First-principles data

Formula; Symmetry; Method; Debye temperature from elastic constants [K]; lab value
IrPtAgAl; P4mm; DFT-PBE; 265.4; -
Al2O3; R3m; CHGNet 0.3.0 (machine-learned potential); 789.0; Al2O3 (phase not stated): Debye temperature 923 K (approximate)
ZrHf2N4; R3m; DFT-PBEsol; 446.5; -
Al4P2AsSb; P-42m; DFT-r2SCAN; 425.3; -